Computed values

With PBEsol, we obtain for HfCuSn (space group P6_3mc) (uniaxial [1-100] strain of -1%) a DOS within ~0.2 eV of E_F of 0.386 states/eV per atom, a strain energy per atom of 0.987 meV per atom and a uniaxial stress (tension positive) of -1.720 GPa.
With SCAN+rVV10, we obtain for ordered W0.75Mo0.25 (space group P4/nmm) (remark: doubtful) a DOS within ~0.2 eV of E_F of 0.429 states/eV per atom.
Calculations on Ti6Ga2N (space group I4/mmm) with BLYP yield a DOS within ~0.2 eV of E_F of 1.240 states/eV per atom.
Calculations on TaCu3 (space group P63/mmc) with M11-L yield a DOS within ~0.2 eV of E_F of 0.801 states/eV per atom.